Computed values

Within optB86b-vdW on r2SCAN geometries, Ca on Si's site in RhSi in Pnma (rich limits set by the pure elements or spontaneous vacancies, ignoring other compounds) (remark: not checked against measurements) is found to have a defect formation energy of dissolved Ca, Rh-rich chemical potentials, bulk Ca reference of 0.81 eV and a defect formation energy of dissolved Ca, Si-rich chemical potentials, bulk Ca reference of 2.38 eV.